Calculated properties

When Ag2 Co1 S6 Ti2 (C2/m, No. 12) is calculated with HSE06, the largest unsigned sphere-projected magnetic moment among titanium sites is 0.41 μB.